{"formula": "F_O defect in a-Ga-Zn-O (Ga/Zn = 5/1)", "case": "in place of an O atom that had three Ga nearest neighbors at 1.84, 1.88 and 1.90 Å", "xc": "DD-PBE0", "remark": "a learned potential made the glass; not checked against measurements; one site in one model", "Fermi level, counted upwards from the conduction band minimum, at which the ion takes two electrons and parts into a neutral O vacancy and a distant ion (charge +1) [eV]": -0.32}
{"formula": "single F-for-O substitution in amorphous-phase In2O3", "case": "in place of an O atom that had three In nearest neighbors at 2.07, 2.08 and 2.14 Å", "xc": "r2SCAN", "remark": "a learned potential made the glass; not checked against measurements; one site in one model", "Fermi level, counted upwards from the conduction band minimum, at which the ion takes two electrons and parts into a neutral O vacancy and a distant ion (charge +1) [eV]": 1.07}
{"formula": "single F-for-O substitution in amorphous-phase Ga2O3", "case": "in place of an O atom that had three Ga nearest neighbors at 1.82, 1.91 and 1.95 Å", "xc": "DD-PBE0", "remark": "a learned potential made the glass; not checked against measurements; one site in one model", "Fermi level, counted upwards from the conduction band minimum, at which the ion takes two electrons and parts into a neutral O vacancy and a distant ion (charge +1) [eV]": -0.33}
{"formula": "one F atom replacing one O atom in amorphous In-Ga-Zn oxide (In:Ga:Zn atomic ratio 1:4:1)", "case": "mean over 4 substitution sites with 3 Ga nearest neighbours of the replaced O", "xc": "HSE06", "remark": "a learned potential made the glass; not checked against measurements; some of the neutral vacancies are shallow in r2SCAN, and may ionise in a larger cell", "Fermi level, counted upwards from the conduction band minimum, at which the ion takes two electrons and parts into a neutral O vacancy and a distant ion (charge +1) [eV]": 0.19}
{"formula": "one Cl atom replacing one O atom in amorphous In-Ga-Zn oxide (In:Ga:Zn atomic ratio 3:1:1)", "case": "4-fold O site, pre-defect distances 2.00/2.06 Å to Zn and 2.12/2.21 Å to In", "xc": "r2SCAN", "remark": "a learned potential made the glass; not checked against measurements; one site in one model", "Fermi level, counted upwards from the conduction band minimum, at which the ion takes two electrons and parts into a neutral O vacancy and a distant ion (charge +1) [eV]": 1.11}
{"formula": "one F atom replacing one O atom in amorphous In-Ga-Zn oxide (In:Ga:Zn atomic ratio 1:3:6)", "case": "O site with Ga–O = 1.83 Å, Zn–O = 2.04 Å and In–O = 2.13 Å before defect formation", "xc": "HSE06 (relaxed in HSE06)", "remark": "a learned potential made the glass; not checked against measurements; one site in one model", "Fermi level, counted upwards from the conduction band minimum, at which the ion takes two electrons and parts into a neutral O vacancy and a distant ion (charge +1) [eV]": 0.05}
{"formula": "one Cl atom replacing one O atom in amorphous In-Ga-Zn oxide (In:Ga:Zn atomic ratio 4:1:1)", "case": "O site originally coordinated by Zn (1.96 Å) and three In (2.09, 2.14 and 2.20 Å)", "xc": "HSE06", "remark": "a learned potential made the glass; not checked against measurements; one site in one model; includes a lasting rearrangement of the glass", "Fermi level, counted upwards from the conduction band minimum, at which the ion takes two electrons and parts into a neutral O vacancy and a distant ion (charge +1) [eV]": 0.77}
{"formula": "F_O defect in a-In-Ga-O (In/Ga = 2/1)", "case": "site-averaged", "xc": "HSE06", "remark": "a learned potential made the glass; not checked against measurements; the sites that gave a value needn't be typical; some of the neutral vacancies are shallow in r2SCAN, and may ionise in a larger cell", "Fermi level, counted upwards from the conduction band minimum, at which the ion takes two electrons and parts into a neutral O vacancy and a distant ion (charge +1) [eV]": 0.94}
{"formula": "Cl on O's site in amorphous In-Ga-Zn oxide (In:Ga:Zn = 1:1:4)", "case": "at an O site originally bonded to Zn at 1.97 Å, Zn at 1.97 Å, In at 2.08 Å, In at 2.48 Å", "xc": "HSE06", "remark": "a learned potential made the glass; not checked against measurements; one site in one model; includes a lasting rearrangement of the glass", "Fermi level, counted upwards from the conduction band minimum, at which the ion takes two electrons and parts into a neutral O vacancy and a distant ion (charge +1) [eV]": 0.34}
{"formula": "Cl on O's site in amorphous In-Ga-Zn oxide (In:Ga:Zn = 10:1:1)", "case": "mean over sites", "xc": "DD-PBE0", "remark": "a learned potential made the glass; not checked against measurements; the sites that gave a value needn't be typical; some of the neutral vacancies are shallow in r2SCAN, and may ionise in a larger cell", "Fermi level, counted upwards from the conduction band minimum, at which the ion takes two electrons and parts into a neutral O vacancy and a distant ion (charge +1) [eV]": 0.29}
{"formula": "Cl_O defect in a-Ga-Zn-O (Ga/Zn = 1/1)", "case": "at an O site with original bond lengths of 1.83 and 1.88 Å (Ga–O) and 1.99 Å (Zn–O)", "xc": "HISS", "remark": "a learned potential made the glass; not checked against measurements; one site in one model; includes a lasting rearrangement of the glass", "Fermi level, counted upwards from the conduction band minimum, at which the ion takes two electrons and parts into a neutral O vacancy and a distant ion (charge +1) [eV]": 0.17}
{"formula": "one F atom replacing one O atom in amorphous In-Ga-Zn oxide (In:Ga:Zn atomic ratio 1:3:2)", "case": "O site originally coordinated by Ga (1.82 Å) and three Zn (1.99, 2.00 and 2.02 Å)", "xc": "DD-PBE0", "remark": "a learned potential made the glass; not checked against measurements; one site in one model", "Fermi level, counted upwards from the conduction band minimum, at which the ion takes two electrons and parts into a neutral O vacancy and a distant ion (charge +1) [eV]": -0.10}
{"formula": "F on O's site in amorphous In-Ga-Zn oxide (In:Ga:Zn = 2:1:3)", "case": "at an O site originally bonded to Ga at 1.86 Å, Zn at 1.99 Å, Zn at 2.07 Å, In at 2.24 Å", "xc": "HSE06", "remark": "a learned potential made the glass; not checked against measurements; one site in one model", "Fermi level, counted upwards from the conduction band minimum, at which the ion takes two electrons and parts into a neutral O vacancy and a distant ion (charge +1) [eV]": 0.07}
{"formula": "one Cl atom replacing one O atom in amorphous In-Ga-Zn oxide (In:Ga:Zn atomic ratio 1:2:1)", "case": "local environment of the original O: Ga–O 1.95 and 1.98 Å, Zn–O 2.03 Å, In–O 2.16 Å", "xc": "HSE06", "remark": "a learned potential made the glass; not checked against measurements; one site in one model; may include the glass's own relaxation", "Fermi level, counted upwards from the conduction band minimum, at which the ion takes two electrons and parts into a neutral O vacancy and a distant ion (charge +1) [eV]": 0.47}
{"formula": "one F atom replacing one O atom in amorphous In-Ga-Zn oxide (In:Ga:Zn atomic ratio 2:1:1)", "case": "O site originally coordinated by Zn (1.94 Å) and three In (2.12, 2.14 and 2.19 Å)", "xc": "HISS", "remark": "a learned potential made the glass; not checked against measurements; one site in one model", "Fermi level, counted upwards from the conduction band minimum, at which the ion takes two electrons and parts into a neutral O vacancy and a distant ion (charge +1) [eV]": 0.35}
{"formula": "Cl_O defect in a-In-Zn-O (In/Zn = 1/2)", "case": "4-fold O site, pre-defect distances 1.96/2.03 Å to Zn and 2.06/2.46 Å to In", "xc": "HSE06 (relaxed in HSE06)", "remark": "a learned potential made the glass; not checked against measurements; one site in one model; includes a lasting rearrangement of the glass", "Fermi level, counted upwards from the conduction band minimum, at which the ion takes two electrons and parts into a neutral O vacancy and a distant ion (charge +1) [eV]": 0.52}
{"formula": "Cl on O's site in amorphous InGaZnO4 of low density (5.53 g/cm³)", "case": "at an O site originally bonded to Ga at 1.86 Å, Zn at 1.94 Å, In at 2.32 Å, In at 2.40 Å", "xc": "DD-PBE0", "remark": "a learned potential made the glass; not checked against measurements; one site in one model; includes a lasting rearrangement of the glass; a lower form of another sort isn't counted", "Fermi level, counted upwards from the conduction band minimum, at which the ion takes two electrons and parts into a neutral O vacancy and a distant ion (charge +1) [eV]": -0.32}
{"formula": "F_O defect in a-Ga-Zn-O (Ga/Zn = 1/2)", "case": "O site originally coordinated by Ga (1.87 Å) and three Zn (1.99, 2.20 and 2.21 Å)", "xc": "HSE06 (relaxed in HSE06)", "remark": "a learned potential made the glass; not checked against measurements; one site in one model", "Fermi level, counted upwards from the conduction band minimum, at which the ion takes two electrons and parts into a neutral O vacancy and a distant ion (charge +1) [eV]": 0.00}
{"formula": "one F atom replacing one O atom in amorphous In-Ga-Zn oxide (In:Ga:Zn atomic ratio 2:3:1)", "case": "O site coordinated by one Ga (1.91 Å), two Zn (1.95, 1.98 Å) and one In (2.20 Å) in the pristine host", "xc": "HSE06", "remark": "a learned potential made the glass; not checked against measurements; one site in one model; a lower form of another sort isn't counted", "Fermi level, counted upwards from the conduction band minimum, at which the ion takes two electrons and parts into a neutral O vacancy and a distant ion (charge +1) [eV]": 0.21}
{"formula": "one F atom replacing one O atom in amorphous In-Ga-Zn oxide (In:Ga:Zn atomic ratio 2:1:2)", "case": "O site with Ga–O = 1.80 Å, Zn–O = 1.96 Å and In–O = 2.10 Å before defect formation", "xc": "HSE06", "remark": "a learned potential made the glass; not checked against measurements; one site in one model", "Fermi level, counted upwards from the conduction band minimum, at which the ion takes two electrons and parts into a neutral O vacancy and a distant ion (charge +1) [eV]": 0.28}
{"formula": "F on O's site in amorphous In-Ga oxide (In:Ga = 1:1)", "case": "at an O site originally bonded to Ga at 1.84 Å, Ga at 1.85 Å, In at 2.18 Å", "xc": "r2SCAN", "remark": "a learned potential made the glass; not checked against measurements; one site in one model", "Fermi level, counted upwards from the conduction band minimum, at which the ion takes two electrons and parts into a neutral O vacancy and a distant ion (charge +1) [eV]": 0.57}
{"formula": "F_O defect in a-In-Zn-O (In/Zn = 1/5)", "case": "O site originally coordinated by three Zn at 2.02, 2.04 and 2.05 Å and one In at 2.30 Å", "xc": "HSE06", "remark": "a learned potential made the glass; not checked against measurements; one site in one model", "Fermi level, counted upwards from the conduction band minimum, at which the ion takes two electrons and parts into a neutral O vacancy and a distant ion (charge +1) [eV]": 0.66}
{"formula": "F_O defect in a-In-Zn-O (In/Zn = 1/1)", "case": "parent site O, CN = 3: Zn (1.96 Å), In (2.02 Å), In (2.14 Å)", "xc": "HSE06", "remark": "a learned potential made the glass; not checked against measurements; one site in one model", "Fermi level, counted upwards from the conduction band minimum, at which the ion takes two electrons and parts into a neutral O vacancy and a distant ion (charge +1) [eV]": 0.79}
{"formula": "F on O's site in amorphous In-Ga oxide (In:Ga = 3:1)", "case": "at an O site originally bonded to Ga at 1.95 Å, In at 2.14 Å, In at 2.26 Å, In at 2.45 Å", "xc": "DD-PBE0", "remark": "a learned potential made the glass; not checked against measurements; one site in one model; includes a lasting rearrangement of the glass", "Fermi level, counted upwards from the conduction band minimum, at which the ion takes two electrons and parts into a neutral O vacancy and a distant ion (charge +1) [eV]": 0.67}